Calculations on AlClI₃* → AlI₃* + Cl* over the clean Al-terminated D023-ZrAl₃(110) surface with rev-vdW-DF2 (remark: an earlier saddle may be higher) yield an Al-Cl bond length in the transition state (breaking bond) of 3.27 Å, an absolute value of the transition-state imaginary frequency, frozen slab of 20 cm^-1, a transition-state net Bader charge of the adsorbate of -1.82 e and a ΔZPE‡ (forward) of -0.02 eV.